DFT results

| formula | space group | system | functional | result |
|---|---|---|---|---|
| AlLaGe | P6_3/mmc, hexagonal | strontium on the lanthanum site (Sr_La) (site 1 of 2), 1 out of 12 | vdW-DF3-opt2 | substitution energy E_sub 0.61 eV |
| (11-20)-oriented GaZnTi surface | P-6m2, hexagonal | 16.7 Å thick layer | r2SCAN | density of electronic states g(E) within roughly 0.2 eV on either side of the Fermi level 0.479 states/eV per atom |
| ordered Hf0.75Zr0.25CoZn | Cm, monoclinic | - | r2SCAN | density of electronic states g(E) within roughly 0.4 eV on either side of the Fermi level 0.530 states/eV per atom; ZrCoZn–HfCoZn mixing energy (Cmcm endmembers as reference) 0.857 meV per atom |
| (0001)-oriented NiPd3 surface | P6_3/mmc, hexagonal | 8.8 Å thick layer | PBEsol | density of electronic states g(E) within roughly 0.2 eV on either side of the Fermi level 1.893 states/eV per atom; degree of spin polarisation around EF -63.83 %; largest local spin magnetic moment μ_spin 0.978 Bohr magnetons |